[TASK] an O vacancy with added S near the interface of amorphous La2O3 on amorphous SiO2, 1.8 Å into the amorphous La2O3 from interface 1 (remark: one site in one model; the defect moves or rebonds away from this site; includes a wider rearrangement of the stack; an unsure charge correction; its depth differs with its charge; the same calculation in HSE06 missed its lab check): Fermi level above the amorphous La₂O₃ VBM at which charge states +2 and 0 have equal formation energy = 1.43 eV